Calculated properties

1. Li3NbO4 (C2/m): SCAN (remark: doubtful: it includes the strain energy of another functional's geometry) formation enthalpy -2.5 eV atom⁻¹
2. Fe5Ru (C2/m): r2SCAN meta-GGA formation enthalpy 0.0 eV atom⁻¹
3. BaLa (P-6m2): GGA-PBEsol formation enthalpy 0.2 eV atom⁻¹
4. NaYSSe (R3m): LAK formation enthalpy -2.1 eV atom⁻¹